At the r²SCAN+rVV10 level, LaGaSb2 [C2221] shows a mean interband ε″ (800–2500 nm) of 22.